First-principles data

Formula & Case & Functional & Remark & Result \\
\hline
clean silicon (001) surface with a 2×1 reconstruction & reaction SiH2Cl2(g) → SiHCl2* + H* (dissociative adsorption) at neighbouring atoms of two dimers in one row (bare Si and bare Si), 2.36 nm² simulation cell & rev-vdW-DF2//r2SCAN+rVV10 & r2SCAN+rVV10 missed its lab check on barriers; the path was followed in a higher electronic state & Ea from the adsorbed state 0.35 eV; energetic span of the reaction path (largest rise from any state to a later one) 0.35 eV \\
amorphous HfO₂ film on a monolayer of WS₂ & O atom (bonded to 4 Hf at 2.11 to 2.34 Å; 2.4 Å from the defect's centre; 4.7 Å into the amorphous HfO2 from the interface) at an O vacancy (charge +2; 5.2 Å into the amorphous HfO2 from the interface) in a stack & HSE06 ΔSCF on HSE06+D3(BJ) geometries & atoms' shifts narrowly missed their lab check; one small model of the interface; includes a wider rearrangement of the stack & ΔBE(O 1s) vs. the interior mean of defect-free amorphous HfO₂ 1.29 eV \\
reduced-density amorphous InGaZnO₄ (ρ = 4.75 g cm⁻³) & In atom (bonded to 5 O; 3.36 Å from the defect) at an O vacancy (charge +2; the missing O was bonded to 2 Ga and 2 Zn; nearest metals Ga at 1.7 Å, Zn at 2.1 Å, Ga at 2.5 Å, Zn at 2.7 Å and Ga at 3.1 Å) & r2SCAN & not checked against measurements; a learned potential made the glass; includes a lasting rearrangement of the glass; without the cell's charged background, about 0.2 eV higher per unit of positive charge; with the core hole its sign may differ & initial-state ΔBE(In 1s) vs. the In mean in the defect-free film 0.47 eV; initial-state indium 1s core-electron binding energy minus that of the same atom without the defect 0.09 eV \\
the reaction Al(acac)(CH3)* → Al(CH3)* + acac* on Al/Cu-terminated η2-CuAl(001) (axes b < c < a) & acac: acetylacetonate & rev-vdW-DF2 & this method missed its lab check & barrier height from the adsorbed reactant to the transition state 1.76 eV \\